Computed values

HSE06 at r2SCAN's lattice run on HfZrO4 in Pc, N on O's site next to Ta on Hf's site, polar orthorhombic phase, Hf and Zr in alternate (001) planes, charge +2, at a 3-fold site of O, C1 symmetry finished: bond length r(N–O) in the defect centre = 1.503 Å